formula; space group; system; functional; remark; surface energy [J/m²]
Au2Ni3Sn2; R-3m, rhombohedral; (0001) face, 13.5 Å slab; PBEsol; -; 1.30
YZr5In6; Immm; (001) surface, 20.0 Å film; HSE06; doubtful: it includes the strain energy of another functional's geometry; 1.44
BaFGaSb; P4/nmm, tetragonal; (100) face, 7.2 Å slab; PET-MAD-S 1.6 (machine-learned potential); -; 0.45
LiNbO3-type LiO3U; -; (11-20) face, 5.4 Å slab; r²SCAN; doubtful: it includes the strain energy of another functional's geometry; 1.12
Au2Cu; I4/mmm; (001) surface, 22.9 Å film; LDA; doubtful: it includes the strain energy of another functional's geometry; 1.15
Ag3Ga2Zn3; C2/m, monoclinic; (010) face, 8.5 Å slab; HISS; doubtful: it includes the strain energy of another functional's geometry; 0.85
Cu3Au-type InPt3; -; (111) face, 9.2 Å slab; TM; doubtful: it includes the strain energy of another functional's geometry; 1.79
At3CsK2; P-3m1, trigonal; (11-20) face, 10.4 Å slab; r2SCAN+D3(BJ)-ATM+SOC; doubtful: it includes the strain energy of another functional's geometry; 0.21
InSeTl; C2/m, monoclinic; (100) face, 16.2 Å slab; PBEsol; -; 0.27
Bi4MgRh2; R-3m, rhombohedral; (10-11) face, 11.6 Å slab; HSE06; doubtful: it includes the strain energy of another functional's geometry; 0.71
In2La6N; Fm-3m, cubic; (111) face, 17.5 Å slab; r²SCAN; -; 0.80
BaCaZn; P4/mmm, tetragonal; (110) face, 10.9 Å slab; SOGGA; doubtful: it includes the strain energy of another functional's geometry; 0.51
LiZnPO4 (lithium zinc orthophosphate); I-4, tetragonal; (100) face, 9.5 Å slab; PBEsol; -; 0.65
LaSbO4 (lanthanum orthoantimonate); C2/c, monoclinic; (001) face, 4.1 Å slab; PBEsol; -; 0.70
HfIrSn; F-43m, cubic; (110) face, 6.7 Å slab; PBEsol; -; 1.78
MgO5Si2; Cmcm, orthorhombic; (001) face, 4.8 Å slab; HSE06; -; 0.92
ferberite (ferrous tungstate); -; (001) face, 7.4 Å slab; r²SCAN; -; 1.10
KAsF6; R-3m; (11-20) surface, 11.2 Å film; WC; -; 0.09
CaCdPd; Pnma, orthorhombic; (100) face, 10.8 Å slab; PBEsol; -; 1.17
Ba2InO3Cl; P4/nmm; (100) surface, 6.3 Å film; SevenNet-0 (machine-learned potential); -; 0.70
tetragonal zircon bismuth vanadium tetraoxide; -; (100) face, 11.0 Å slab; PBEsol; -; 0.35
CuGaPt4; C2/m, monoclinic; (100) face, 5.5 Å slab; r²SCAN; -; 1.77
CaWO4 (calcium wolframate); P2/c, monoclinic; (010) face, 5.8 Å slab; r²SCAN; -; 0.34
Hf2ZnC; R-3m; (11-20) surface, 8.1 Å film; PET-MAD-S 1.6 (machine-learned potential); -; 2.41
Co2NiPt3; P-3m1, trigonal; (0001) face, 19.3 Å slab; EAM (force field); -; 2.60
CuNbRu2Ta2; P4mm, tetragonal; (110) face, 4.3 Å slab; HSE12s; doubtful: it includes the strain energy of another functional's geometry; 2.36
AsMo2S2; P21/m, monoclinic; (010) face, 9.5 Å slab; SevenNet-l3i5 (machine-learned potential); -; 1.00
Fe3In; P63/mmc; (10-10) surface, 9.3 Å film; r²SCAN; -; 1.33
HgCd2; I4/mmm; (001) surface, 13.0 Å film; r²SCAN; -; 0.80
AuIn2Sc3; P4/mmm, tetragonal; (101) face, 12.7 Å slab; vdW-DF3-opt1; doubtful: it includes the strain energy of another functional's geometry; 1.46
HgI4SnTl2; C2/m, monoclinic; (010) face, 4.6 Å slab; MACE-MPA-0 (machine-learned potential); -; 0.08
LaNi4Si2; I4/mcm, tetragonal; (101) face, 10.3 Å slab; r²SCAN; -; 1.61